{"formula": "Y3Ni4B4C3", "sg": "I4/mmm, tetragonal", "xc": "DFT-r2SCAN", "1D u_rms(Y) at 0 K [Å]": 0.035, "1D u_rms(Ni) at 0 K [Å]": 0.038, "1D u_rms(B) at 0 K [Å]": 0.059, "1D u_rms(C) at 0 K [Å]": 0.055}
{"formula": "Aurivillius Bi2NbO5F", "sg": "Pca21, orthorhombic", "xc": "DFT-r2SCAN", "ε(0)": 93}
{"formula": "Be2GeSiAs4", "sg": "I-4, tetragonal", "xc": "DFT-r2SCAN", "vibrational free energy at 50 K [meV per atom]": 52, "vibrational free energy at 100 K [meV per atom]": 50, "vibrational free energy at 200 K [meV per atom]": 38, "vibrational free energy at 298 K [meV per atom]": 17, "vibrational free energy at 600 K [meV per atom]": -85, "vibrational free energy at 1000 K [meV per atom]": -278}
{"formula": "BaO", "sg": "P63/mmc, hexagonal", "xc": "r2SCAN+rVV10", "calculated Eg^dir [eV]": 2.39, "observed": "BaO (NaCl type, Fm-3m): smallest direct gap = 3.98 eV (single crystal, 2 K, direct gap at X point)"}
{"formula": "SrSeO3", "sg": "P21/m, monoclinic", "case": "holes", "xc": "HSE06 + SOC", "S (900 K, doping 1e+18 cm⁻³) [μV K⁻¹]": 791, "S (900 K, doping 1e+19 cm⁻³) [μV K⁻¹]": 593, "S (900 K, doping 1e+20 cm⁻³) [μV K⁻¹]": 394, "S (900 K, doping 1e+21 cm⁻³) [μV K⁻¹]": 198}
{"formula": "Mn2Fe(CN)6", "sg": "P-31m", "xc": "DFT-r2SCAN", "upper limit of the phonon spectrum [1/cm]": 2144, "average phonon wavenumber [1/cm]": 567, "first-moment Debye temperature [K]": 1087, "maximum phonon gap width Δω_max [1/cm]": 1381, "ZPE [meV per atom]": 105.4, "mass-specific isochoric heat capacity at 298 K [kJ/(kg K)]": 0.793}
{"formula": "Cd3SiO5", "sg": "P4/nmm, tetragonal", "xc": "DFT-r2SCAN", "1D u_rms(Cd) at 0 K [Å]": 0.040, "1D u_rms(Si) at 0 K [Å]": 0.041, "1D u_rms(O) at 0 K [Å]": 0.058}
{"formula": "BaMgBiF", "sg": "P4/nmm, tetragonal", "case": "holes", "xc": "r2SCAN + SOC", "remark": "The undoped crystal's own electrons and holes change the coefficient by 10 μV/K or more up to 10¹⁸ per cm³ at 900 K, and the second set's often at heavier doping and lower temperature too. Those values hang on the gap, and on giving electrons and holes the same relaxation time. r2SCAN usually makes a gap too narrow. HSE06 gives these bands a gap of 0.90 eV", "S (600 K, doping 1e+18 cm⁻³) [μV K⁻¹]": 530, "S (600 K, doping 1e+19 cm⁻³) [μV K⁻¹]": 333, "S (600 K, doping 1e+20 cm⁻³) [μV K⁻¹]": 148, "S (600 K, doping 1e+21 cm⁻³) [μV K⁻¹]": 69}
{"formula": "WGe2", "sg": "I4/mmm", "xc": "DFT-r2SCAN", "u_rms,∥c(W, 298 K) [Å]": 0.051, "rms thermal displacement of W atoms normal to the c axis at 298 K [Å]": 0.052, "u_rms,∥c(Ge, 298 K) [Å]": 0.058, "rms thermal displacement of Ge atoms normal to the c axis at 298 K [Å]": 0.062}
{"formula": "TiPt5Ga", "sg": "P4/mmm, tetragonal", "xc": "DFT-r2SCAN", "Drude plasma energy [eV]": 4.1, "Fermi velocity vF (rms) [×10⁶ m/s]": 0.53, "ω_log [meV]": 12, "ħω̄_2 [meV]": 15, "EPC constant λ × second moment of the phonon energy ⟨ω²⟩ [meV²]": 46, "phonon energy at which the cumulative electron-phonon coupling λ(ω) reaches half its total [meV]": 12}
{"formula": "Na2SO4-III", "case": "holes", "xc": "HSE06 + SOC", "S (900 K, doping 1e+18 cm⁻³) [μV K⁻¹]": 811, "S (900 K, doping 1e+19 cm⁻³) [μV K⁻¹]": 612, "S (900 K, doping 1e+20 cm⁻³) [μV K⁻¹]": 415, "S (900 K, doping 1e+21 cm⁻³) [μV K⁻¹]": 223}
{"formula": "GeP3", "sg": "R-3m, rhombohedral", "xc": "DFT-r2SCAN", "Fermi velocity vF (rms) [×10⁶ m/s]": 0.81, "ω_log [meV]": 18, "ħω̄_2 [meV]": 25, "EPC constant λ × second moment of the phonon energy ⟨ω²⟩ [meV²]": 250, "phonon energy at which the cumulative electron-phonon coupling λ(ω) reaches half its total [meV]": 18, "ħω_max [meV]": 54}
{"formula": "Ca5Ir3O12", "sg": "P-62m, hexagonal", "case": "O 1s photoelectron line, reference: IrO2, in space group 136", "xc": "DFT-r2SCAN", "binding energy EB (EF = 0) [eV]": 528.79, "XPS binding energy shift [eV]": -1.21, "initial-state shift [eV]": -1.47, "final-state screening contribution to the chemical shift [eV]": 0.26}
{"formula": "MnPt3O6", "sg": "Cmmm, orthorhombic", "case": "for T = 600 K", "xc": "r2SCAN+U", "50% quantile of the κL-weighted phonon frequency distribution [1/cm]": 67, "90% quantile of the κL-weighted phonon frequency distribution [1/cm]": 191}
{"formula": "BaSrMgSi2O7", "sg": "P21, monoclinic", "xc": "DFT-r2SCAN", "averaged Ba self-IFC [N/m]": 115, "averaged Sr self-IFC [N/m]": 109, "averaged Mg self-IFC [N/m]": 217, "averaged Si self-IFC [N/m]": 743, "averaged O self-IFC [N/m]": 287}
{"formula": "LaBiIn2Te4", "sg": "P2/m, monoclinic", "xc": "r2SCAN+rVV10", "vibrational free energy at 50 K [meV per atom]": 11, "vibrational free energy at 100 K [meV per atom]": 1, "vibrational free energy at 200 K [meV per atom]": -37, "vibrational free energy at 298 K [meV per atom]": -86, "vibrational free energy at 600 K [meV per atom]": -282, "vibrational free energy at 1000 K [meV per atom]": -602}
{"formula": "SrGa2SnO6", "sg": "R-3, rhombohedral", "case": "for T = 600 K", "xc": "DFT-r2SCAN", "percentage ratio of third-order to harmonic forces under classical thermal sampling": 20, "100 × τ_4ph⁻¹/τ_total⁻¹ for heat-carrying modes": 9, "coherence contribution to lattice thermal conductivity in percent": 15}
{"formula": "KAl2(PO4)2(OH)·4H2O", "sg": "Pba2", "xc": "r2SCAN+rVV10", "K-projected mean phonon frequency [1/cm]": 128, "Al-projected mean phonon frequency [1/cm]": 428, "H-projected mean phonon frequency [1/cm]": 1701, "P-projected mean phonon frequency [1/cm]": 657, "O-projected mean phonon frequency [1/cm]": 502}
{"formula": "CsPdCl3", "sg": "Ibam, orthorhombic", "case": "electron carriers", "xc": "HSE06 + SOC", "S (300 K, doping 1e+18 cm⁻³) [μV K⁻¹]": -659, "S (300 K, doping 1e+19 cm⁻³) [μV K⁻¹]": -461, "S (300 K, doping 1e+20 cm⁻³) [μV K⁻¹]": -273, "S (300 K, doping 1e+21 cm⁻³) [μV K⁻¹]": -115}
{"formula": "MnV2O5", "sg": "Cmcm", "case": "at 300 K", "xc": "r2SCAN+U", "50% quantile of the κL-weighted phonon frequency distribution [1/cm]": 75, "90% quantile of the κL-weighted phonon frequency distribution [1/cm]": 228}
{"formula": "Nb2Ni3S8", "sg": "Pbam, orthorhombic", "xc": "DFT-r2SCAN", "Frohlich constant for electrons": 0.166, "electron polaron binding energy Ep [meV]": 4.8, "effective mass of the electron polaron [m₀]": 0.71, "mean longitudinal optical phonon energy [meV]": 29}
{"formula": "β-CoB4O7", "xc": "r2SCAN+U and HSE06", "wavenumber ν̃ of the most intense IR line [1/cm]": 873, "integrated intensity of the strongest infrared absorption band [km/mol]": 2037, "total integrated IR intensity [km/mol]": 12022, "highest polar LO phonon frequency [1/cm]": 1347}
{"formula": "ordered GeTe0.5Se0.5", "sg": "Pm, monoclinic", "xc": "HSE06 + SOC", "Seebeck coefficient S of the undoped material at 300 K [μV K⁻¹]": 43, "Seebeck coefficient S of the undoped material at 600 K [μV K⁻¹]": 43, "Seebeck coefficient S of the undoped material at 900 K [μV K⁻¹]": 56}
{"formula": "SrCaMgP2", "sg": "Cmc21, orthorhombic", "xc": "r2SCAN+rVV10", "1D u_rms(Sr) at 0 K [Å]": 0.046, "1D u_rms(Ca) at 0 K [Å]": 0.051, "1D u_rms(Mg) at 0 K [Å]": 0.057, "1D u_rms(P) at 0 K [Å]": 0.052}